Simulation summary

hydrogenated amorphous silicon carbide (SiC:H) with 42% H (modelled as Si40C44H60), reaction Si-Si + H2S → Si-SH + H-Si of one molecule with one Si-Si bond, at one 2.21 Å bond picked for a low transition state, with the attacked Si bonded to 1 H, 2 C and 1 Si, and the leaving Si to 3 C and 1 Si at angles of 88°, 100° and 115° to the bond, at the transition state | r2SCAN+rVV10 (remark: the glass is a bond-switching model; other bonds change too; the attacked bond doesn't fully break) | imaginary frequency (rest of the glass fixed): 507 cm^-1 | interatomic distance between the attacked and leaving silicon atoms: 2.41 Å | Si(attacked)–S(molecule) distance: 2.94 Å | internuclear distance r from the transferred H to the S of the attacking molecule: 2.03 Å | interatomic distance between the departing Si and the migrating H: 1.77 Å